Calculated properties

| Formula | Symmetry | Case | Functional | Remark | Result |
|---|---|---|---|---|---|
| 3C-SiC | F-43m | Pt on Si's site | DD-RSH-CAM | - | highest stable charge q 2 e; lowest value of q among the stable charge states -1 e |
| ZnTe | - | H-on-Te substitution | DD-RSH-CAM | this method missed its lab check | highest stable charge q 1 e |
| cubic Y$_{2}$O$_{3}$ | Ia$\bar{3}$ | interstitial Cu | DD-RSH-CAM | a lower state may be missing; the carriers may be the host's own; a charge may not be stable; a further charge may be stable; this method missed its lab check | highest stable charge q 3 e |
| orthorhombic Sb$_{2}$Se$_{3}$ | Pnma | Y-on-Sb substitution, 4c site, 6-fold coordinated by selenium, average site–Se distance 2.95 Å | HSE06 | - | highest stable charge q 2 e |
| freestanding 1T-ZrS$_{2}$ monolayer with one Bi adatom | - | - | dielectric-dependent range-separated hybrid r²SCAN | a further charge may be stable | highest accessible stable charge state q 2 e; smallest stable q (signed) -1 e |
| zinc-blende GeSi | F-43m | interstitial Li | DD-RSH-CAM | a lower state may be missing; this method missed its lab check | highest stable charge q 1 e; lowest value of q among the stable charge states 0.00 e |
| monoclinic ZrO2 | P21/c | interstitial K | r²SCAN with HSE06 band edges | a lower state may be missing; a further charge may be stable | highest stable charge q 1 e; lowest value of q among the stable charge states 0.00 e |
| alpha-quartz SiO$_{2}$ | - | Pt-on-Si substitution | DD-RSH-CAM | a further charge may be stable; the carriers may be the host's own; a charge may not be stable | highest stable charge q 2 e |